Computed values

Task: estimate the rev-vdW-DF2 result for a neutral Te self-interstitial (Te(i)) in rhombohedral GeSb2Se2Te2 (space group R3m) (28-atom host supercell, chemical potentials taken from the elemental phases).
Answer: defect formation enthalpy ΔHf 2.14 eV